{"compound": "η-MgZn2", "space_group": "P63/mmc", "system": "r2SCAN structure", "method": "DFT (r2SCAN)", "Sharvin conductance per unit area through the (0001) plane [×10¹⁵ S/m²]": 0.428, "Sharvin conductance per unit area through the (101̄0) plane [×10¹⁵ S/m²]": 0.456, "Sharvin conductance per unit area through the (112̄0) plane [×10¹⁵ S/m²]": 0.467, "Sharvin conductance per unit area through the (101̄1) plane [×10¹⁵ S/m²]": 0.466}
{"compound": "Ga2 Sr1", "space_group": "P6/mmm", "system": "after r2SCAN structural relaxation", "method": "hybrid DFT (HSE06)", "Sharvin conductance per unit area through the (0001) plane [×10¹⁵ S/m²]": 0.225, "Sharvin conductance per unit area through the (101̄0) plane [×10¹⁵ S/m²]": 0.393, "Sharvin conductance per unit area through the (112̄0) plane [×10¹⁵ S/m²]": 0.390, "Sharvin conductance per unit area through the (101̄1) plane [×10¹⁵ S/m²]": 0.345}
{"compound": "B1 Re3", "space_group": "Cmcm", "method": "LAK", "remark": "not checked against measurements; the lattice has imaginary phonons at 295 K in one or more functionals", "Sharvin conductance per unit area through the (001) plane [×10¹⁵ S/m²]": 0.843, "Sharvin conductance per unit area through the (100) plane [×10¹⁵ S/m²]": 0.912, "Sharvin conductance per unit area through the (010) plane [×10¹⁵ S/m²]": 0.518, "Sharvin conductance per unit area through the (110) plane [×10¹⁵ S/m²]": 0.889, "Sharvin conductance per unit area through the (101) plane [×10¹⁵ S/m²]": 0.927, "Sharvin conductance per unit area through the (011) plane [×10¹⁵ S/m²]": 0.772}
{"compound": "half-Heusler MgPtSb", "method": "r2SCAN + spin-orbit coupling", "remark": "not checked against measurements", "Sharvin conductance per unit area through the (001) plane [×10¹⁵ S/m²]": 0.578, "Sharvin conductance per unit area through the (110) plane [×10¹⁵ S/m²]": 0.590, "Sharvin conductance per unit area through the (111) plane [×10¹⁵ S/m²]": 0.623, "mean ballistic G/A, averaged over all planes [×10¹⁵ S/m²]": 0.599}
{"compound": "Ca2 Mg1 Pt2", "space_group": "Immm", "method": "LAK", "remark": "not checked against measurements", "Sharvin conductance per unit area through the (111) plane [×10¹⁵ S/m²]": 0.540, "mean ballistic G/A, averaged over all planes [×10¹⁵ S/m²]": 0.508}
{"compound": "Au7 Cs4 Sn2", "space_group": "R3̄m", "system": "after r2SCAN structural relaxation", "method": "r2SCAN + spin-orbit coupling", "Sharvin conductance per unit area through the (0001) plane [×10¹⁵ S/m²]": 0.181, "Sharvin conductance per unit area through the (101̄0) plane [×10¹⁵ S/m²]": 0.120, "Sharvin conductance per unit area through the (112̄0) plane [×10¹⁵ S/m²]": 0.117, "Sharvin conductance per unit area through the (101̄1) plane [×10¹⁵ S/m²]": 0.125}
{"compound": "L11 PtCu", "space_group": "R-3m", "system": "r2SCAN structure", "method": "DFT-PBEsol", "Sharvin conductance per unit area through the (0001) plane [×10¹⁵ S/m²]": 0.513, "Sharvin conductance per unit area through the (101̄0) plane [×10¹⁵ S/m²]": 0.998, "Sharvin conductance per unit area through the (112̄0) plane [×10¹⁵ S/m²]": 1.03, "Sharvin conductance per unit area through the (101̄1) plane [×10¹⁵ S/m²]": 1.00}
{"compound": "Sr3Sn5", "space_group": "Cmcm", "system": "r2SCAN structure, axes b < a < c", "method": "LAK", "Sharvin conductance per unit area through the (111) plane [×10¹⁵ S/m²]": 0.236}
{"compound": "As6 Ir7 Mg4", "space_group": "Im3̄m", "system": "after r2SCAN structural relaxation", "method": "DFT (r2SCAN)", "Sharvin conductance per unit area through the (001) plane [×10¹⁵ S/m²]": 0.270, "Sharvin conductance per unit area through the (110) plane [×10¹⁵ S/m²]": 0.290, "Sharvin conductance per unit area through the (111) plane [×10¹⁵ S/m²]": 0.301}
{"compound": "Cu", "space_group": "Fm3̄m", "method": "DFT (r2SCAN)", "remark": "not checked against measurements", "Sharvin conductance per unit area through the (001) plane [×10¹⁵ S/m²]": 1.11, "Sharvin conductance per unit area through the (110) plane [×10¹⁵ S/m²]": 1.17, "Sharvin conductance per unit area through the (111) plane [×10¹⁵ S/m²]": 1.12, "mean ballistic G/A, averaged over all planes [×10¹⁵ S/m²]": 1.14}
{"compound": "Mg2 Ni3 P1", "space_group": "R3̄m", "method": "DFT (r2SCAN)", "remark": "not checked against measurements", "Sharvin conductance per unit area through the (0001) plane [×10¹⁵ S/m²]": 1.01, "Sharvin conductance per unit area through the (101̄0) plane [×10¹⁵ S/m²]": 0.542, "Sharvin conductance per unit area through the (112̄0) plane [×10¹⁵ S/m²]": 0.531, "Sharvin conductance per unit area through the (101̄1) plane [×10¹⁵ S/m²]": 0.588, "mean ballistic G/A, averaged over all planes [×10¹⁵ S/m²]": 0.718}
{"compound": "β-LiSn", "system": "after r2SCAN structural relaxation", "method": "DFT-PBEsol", "Sharvin conductance per unit area through the (001) plane [×10¹⁵ S/m²]": 0.370, "Sharvin conductance per unit area through the (100) plane [×10¹⁵ S/m²]": 0.362, "Sharvin conductance per unit area through the (110) plane [×10¹⁵ S/m²]": 0.383, "Sharvin conductance per unit area through the (101) plane [×10¹⁵ S/m²]": 0.364, "Sharvin conductance per unit area through the (111) plane [×10¹⁵ S/m²]": 0.383}